DFT results

r2SCAN+U run on Np1 O6 Rb2 Y2 (#12) finished: nearest neighbours (Np–O) = 2.24 Å, nearest neighbours (Y–O) = 2.27 Å, nearest neighbours (Rb–O) = 2.97 Å
r2SCAN run on FeSb2 (I4/mcm) finished: colour CIELAB (L*) = 83, colour CIELAB (a*) = 2, colour CIELAB (b*) = 1, colour CIELAB (C*) = 3